At the DFT (r2SCAN) level, intermetallic Y₆Ir₅ (space group No. 71) shows a mean Bader basin volume (Y) of 15.0 Å³ and a mean Bader basin volume (Ir) of 29.4 Å³. According to DFT (r2SCAN), Ho2Te4O11 (space group C2/c) has a mean Bader basin volume (Ho) of 12.5 Å³, a mean Bader basin volume (Te) of 17.3 Å³ and a mean Bader basin volume (O) of 13.6 Å³. According to DFT (r2SCAN), the strontium palladium phosphide SrPd₄P₂ (space group No. 65) has a mean Bader basin volume (Sr) of 16.2 Å³, a mean Bader basin volume (Pd) of 17.2 Å³ and a mean Bader basin volume (P) of 16.4 Å³. According to DFT (r2SCAN), the strontium hafnium fluoride SrHf₂F₁₀ (space group No. 15) has a mean Bader basin volume (Sr) of 17.4 Å³, a mean Bader basin volume (Hf) of 9.6 Å³ and a mean Bader basin volume (F) of 15.2 Å³. At the DFT (r2SCAN) level, Ti4MnSb2 (space group I4/mcm) shows a mean Bader basin volume (Ti) of 12.2 Å³, a mean Bader basin volume (Mn) of 18.8 Å³ and a mean Bader basin volume (Sb) of 33.0 Å³. At the r²SCAN+rVV10 level, Hf4Bi3S (space group Pmmn) shows a mean Bader basin volume (Hf) of 17.6 Å³, a mean Bader basin volume (Bi) of 35.7 Å³ and a mean Bader basin volume (S) of 25.3 Å³. At the DFT (r2SCAN) level, intermetallic Rh₄CuAl₅ (space group No. 123) shows a mean Bader basin volume (Rh) of 21.7 Å³, a mean Bader basin volume (Cu) of 17.3 Å³ and a mean Bader basin volume (Al) of 5.5 Å³. At the DFT (r2SCAN) level, Pt6Cu5Sn (space group Immm) shows a mean Bader basin volume (Pt) of 17.4 Å³, a mean Bader basin volume (Cu) of 10.3 Å³ and a mean Bader basin volume (Sn) of 13.3 Å³. According to DFT (r2SCAN), intermetallic Sc₃ZrPt₄ (space group No. 139) has a mean Bader basin volume (Sc) of 10.2 Å³, a mean Bader basin volume (Zr) of 12.9 Å³ and a mean Bader basin volume (Pt) of 25.2 Å³. According to r²SCAN+rVV10, the francium gold oxide FrAuO₂ (space group No. 63) has a mean Bader basin volume (Fr) of 40.6 Å³, a mean Bader basin volume (Au) of 22.5 Å³ and a mean Bader basin volume (O) of 15.4 Å³. At the r²SCAN+rVV10 level, the thallium bismuth tin bromide TlBiSnBr₆ (space group No. 102) shows a mean Bader basin volume (Tl) of 31.9 Å³, a mean Bader basin volume (Bi) of 22.3 Å³, a mean Bader basin volume (Sn) of 23.5 Å³ and a mean Bader basin volume (Br) of 41.0 Å³. At the DFT (r2SCAN) level, intermetallic Y₂Zn₁₆Ga (space group No. 160) shows a mean Bader basin volume (Y) of 16.4 Å³, a mean Bader basin volume (Zn) of 15.3 Å³ and a mean Bader basin volume (Ga) of 17.7 Å³. At the r²SCAN+rVV10 level, C₁₂H₈MnN₂Se₃Sn (space group No. 2) shows a mean Bader basin volume (N) of 13.6 Å³, a mean Bader basin volume (H) of 6.7 Å³, a mean Bader basin volume (Mn) of 13.1 Å³, a mean Bader basin volume (Sn) of 20.6 Å³, a mean Bader basin volume (C) of 10.4 Å³ and a mean Bader basin volume (Se) of 38.7 Å³. According to r²SCAN+rVV10, LaEuTe4 (space group P4mm) has a mean Bader basin volume (La) of 22.4 Å³, a mean Bader basin volume (Eu) of 20.4 Å³ and a mean Bader basin volume (Te) of 36.5 Å³. At the DFT (r2SCAN) level, RhIr2Ga4 (space group I4/mmm) shows a mean Bader basin volume (Rh) of 17.8 Å³, a mean Bader basin volume (Ir) of 19.8 Å³ and a mean Bader basin volume (Ga) of 12.2 Å³. At the DFT (r2SCAN) level, intermetallic SrIrCu₂ (space group No. 166) shows a mean Bader basin volume (Sr) of 19.9 Å³, a mean Bader basin volume (Ir) of 28.0 Å³ and a mean Bader basin volume (Cu) of 16.0 Å³. According to DFT (r2SCAN), Zr4Ta2Al3C3 (space group C2/c) has a mean Bader basin volume (Zr) of 14.1 Å³, a mean Bader basin volume (Ta) of 15.8 Å³, a mean Bader basin volume (Al) of 22.1 Å³ and a mean Bader basin volume (C) of 13.0 Å³. At the r²SCAN+rVV10 level, the cesium bismuth plutonium telluride Cs₃Bi₂PuTe₆ (space group No. 12) shows a mean Bader basin volume (Cs) of 40.7 Å³, a mean Bader basin volume (Bi) of 27.0 Å³, a mean Bader basin volume (Pu) of 24.0 Å³ and a mean Bader basin volume (Te) of 47.9 Å³. At the DFT (r2SCAN) level, the titanium selenide Ti₃Se₅ (space group No. 2) shows a mean Bader basin volume (Ti) of 10.0 Å³ and a mean Bader basin volume (Se) of 28.0 Å³. At the r²SCAN+rVV10 level, the rubidium potassium uranium sulfide Rb₂KUS₄ (space group No. 10) shows a mean Bader basin volume (Rb) of 29.3 Å³, a mean Bader basin volume (K) of 20.2 Å³, a mean Bader basin volume (U) of 19.2 Å³ and a mean Bader basin volume (S) of 34.7 Å³. At the DFT (r2SCAN) level, Na3PO2S2 (space group Pbca) shows a mean Bader basin volume (Na) of 9.3 Å³, a mean Bader basin volume (P) of 6.0 Å³, a mean Bader basin volume (O) of 18.4 Å³ and a mean Bader basin volume (S) of 36.5 Å³. According to r²SCAN+rVV10, CH₃O₃PSn (space group No. 14) has a mean Bader basin volume (Sn) of 26.2 Å³, a mean Bader basin volume (H) of 6.8 Å³, a mean Bader basin volume (C) of 12.7 Å³, a mean Bader basin volume (P) of 3.4 Å³ and a mean Bader basin volume (O) of 16.0 Å³. At the r²SCAN+rVV10 level, the barium gold phosphide Ba₆AuP₃ (space group No. 11) shows a mean Bader basin volume (Ba) of 33.2 Å³, a mean Bader basin volume (Au) of 47.4 Å³ and a mean Bader basin volume (P) of 46.4 Å³. According to r²SCAN+U+rVV10, CuGeO₃ (space group No. 12) has a mean Bader basin volume (Cu) of 10.0 Å³, a mean Bader basin volume (Ge) of 7.3 Å³ and a mean Bader basin volume (O) of 12.9 Å³.